Simulation summary

Compound, Symmetry, System, Functional, Remark, Result
LuBiV2O8, I-4, -, GGA-PBE, -, hole conductivity effective mass (directional harmonic mean) 1.466 m_0
Ge3Sn3N8, C2, -, GGA-PBE, -, hole conductivity effective mass (directional harmonic mean) 1.566 m_0
Si2AsP3O14, P1, -, GGA-PBEsol, -, hole conductivity effective mass (directional harmonic mean) 2.401 m_0; alloy formation enthalpy from the P21/c parent compounds SiP2O7 and SiAs2O7 8.128 meV atom⁻¹
Ga4Ta3NbO16, I-42m, -, r²SCAN, -, hole conductivity effective mass (directional harmonic mean) 1.337 m_0; alloy formation enthalpy from the I-4m2 parent compounds GaNbO4 and GaTaO4 0.236 meV atom⁻¹
YSc3AlInN6, Pmm2, -, GGA-PBEsol, -, hole conductivity effective mass (directional harmonic mean) 0.441 m_0
ZrGe2Si3N8, Pm, -, GGA-PBEsol, -, hole conductivity effective mass (directional harmonic mean) 1.211 m_0
Mg2SiGeO6, Cm, -, PBE+D3(BJ), -, hole conductivity effective mass (directional harmonic mean) 2.797 m_0
ordered NbBr1.5Cl2.5, P1, -, vdW-DF-cx, doubtful, hole conductivity effective mass (directional harmonic mean) 6.121 m_0
Sb4Se3SI4, Pm, -, PBE+D3(BJ), -, hole conductivity effective mass (directional harmonic mean) 1.001 m_0; alloy formation enthalpy from the Pnma parent compounds SbSeI and SbSI 1.877 meV atom⁻¹
AlIn3P2As2, Fmm2, -, GGA-PBEsol, -, hole conductivity effective mass (directional harmonic mean) 0.117 m_0; alloy formation enthalpy from the P-4m2 parent compounds In2PAs and Al2PAs 2.483 meV atom⁻¹
ordered Li2Se0.75S0.25, Pm-3m, -, GGA-PBE, -, hole conductivity effective mass (directional harmonic mean) 0.617 m_0; modulus of rigidity (Hill average) 27.67 GPa; isotropic Young's modulus in the Voigt–Reuss–Hill (VRH) scheme 65.80 GPa; highest Gamma-point phonon wavenumber of the calculated cell 468.9 1/cm; alloy formation enthalpy from the Fm-3m parent compounds Li2Se and Li2S 4.840 meV atom⁻¹; Poisson's ratio (Hill) 0.189
AlB3N2P2, P21/m, -, PBE+D3(BJ), -, hole conductivity effective mass (directional harmonic mean) 0.464 m_0
Ba2WTeO8, I-4, -, GGA-PBEsol, doubtful, hole conductivity effective mass (directional harmonic mean) 3.227 m_0
ScAl3Ga4S12, R3, -, GGA-PBE, -, hole conductivity effective mass (directional harmonic mean) 1.079 m_0; alloy formation enthalpy from the R3c parent compounds ScGaS3 and AlGaS3 5.931 meV atom⁻¹
InAlO3, R3c, -, vdW-DF-cx, doubtful, hole conductivity effective mass (directional harmonic mean) 2.804 m_0
Al8As7P, P3m1, -, PBE+D3(BJ), -, hole conductivity effective mass (directional harmonic mean) 0.304 m_0
SnO, -, two-dimensional structure, GGA-PBEsol, doubtful, hole conductivity effective mass (directional harmonic mean) 2.680 m_0
1T-HfS2, P-3m1, "sheet, 3 layers", optB86b-vdW, -, hole conductivity effective mass (directional harmonic mean) 0.262 m_0
orthorhombic SiP, Cmc21, "sheet, 2 layers", LAK, -, hole conductivity effective mass (directional harmonic mean) 2.436 m_0
matlockite-type BaFCl, -, -, LDA, -, hole conductivity effective mass (directional harmonic mean) 1.354 m_0
Y2ScInN4, I-4m2, -, r²SCAN, doubtful, hole conductivity effective mass (directional harmonic mean) 0.451 m_0
CsSrBr2Cl, Pm, -, rev-vdW-DF2, doubtful, hole conductivity effective mass (directional harmonic mean) 1.632 m_0
InGaAlP3, Cm, -, GGA-PBE, -, hole conductivity effective mass (directional harmonic mean) 0.238 m_0
ordered In0.5Ga0.5Se, R3m, -, r2SCAN+D3(BJ), -, hole conductivity effective mass (directional harmonic mean) 0.200 m_0
Al6P2NAs3, P31m, -, r²SCAN, -, hole conductivity effective mass (directional harmonic mean) 0.349 m_0; alloy formation enthalpy from the P3m1 parent compounds Al2PAs and Al2NAs -39.59 meV atom⁻¹
Y2LuScO6, R3, -, mBJ, doubtful, hole conductivity effective mass (directional harmonic mean) 2.165 m_0
Bi2Sb2Se3Te2S, Pm, -, PBE+D3(BJ), doubtful: the gap is so narrow that the bands may be inverted, hole conductivity effective mass (directional harmonic mean) 0.150 m_0
In3GaAl4O12, R3, -, AM05, -, hole conductivity effective mass (directional harmonic mean) 2.587 m_0
WMo3S8, Pm, -, PBE+D3(BJ), -, hole conductivity effective mass (directional harmonic mean) 0.673 m_0
Sb4SeS2Te3, P1, -, LDA, doubtful: the gap is so narrow that the bands may be inverted, hole conductivity effective mass (directional harmonic mean) 0.182 m_0
ordered GeSe0.5Te0.5, P21/m, "two-dimensional structure, number of layers: 2", r2SCAN+rVV10, "doubtful: the cells may differ in a second way, such as a distortion that only some of them made, so their differences needn't come from the stated change", hole conductivity effective mass (directional harmonic mean) 0.086 m_0
Sc2AlN3, Immm, -, LDA, -, hole conductivity effective mass (directional harmonic mean) 0.392 m_0